formula	symmetry	functional	result
MoRuCu	I4mm	PBEsol	min. optical phonon freq. at Γ (imag. as negative) 172.9 1/cm
HfTa3C4	C2/m	MACE-MPA-0 (machine-learned potential)	min. optical phonon freq. at Γ (imag. as negative) 98.98 1/cm
Cs2PdH6	Fm-3m	LDA	min. optical phonon freq. at Γ (imag. as negative) 61.23 1/cm
C7H4I2Se	P21/m	PET-MAD-S 1.6+D3(BJ) (machine-learned potential)	min. optical phonon freq. at Γ (imag. as negative) 25.65 1/cm
In4Co	Ibam	PET-OMat-S (machine-learned potential)	min. optical phonon freq. at Γ (imag. as negative) 44.16 1/cm
InB2N2P	P3m1	PET-OMAD-S (machine-learned potential)	min. optical phonon freq. at Γ (imag. as negative) -38.00 1/cm
scheelite lutetium orthoniobate	-	r²SCAN+D3(BJ)	min. optical phonon freq. at Γ (imag. as negative) 106.7 1/cm; ε∞ (isotropic average) 4.618; mean long-wavelength refractive index 2.149; birefringence n∥ − n⊥ relative to the optic axis -0.076
Ti3Ta2AlC2	P3m1	PET-OMat-S (machine-learned potential)	min. optical phonon freq. at Γ (imag. as negative) 60.57 1/cm